Computed values

formula, space group, case, functional, theoretical electronic band gap [eV]
Hf5Cr, P4/mmm, -, PBEsol+SOC, 0.00
Li2ScBS4, I-4, -, DFT-HSE06, 3.47
Na2CaSnSTe3, Cm, -, DFT-PBEsol, 0.97
Ga3B2P5, Imm2, on the lattice of Ga3B2As5, DFT-HSE06, 1.69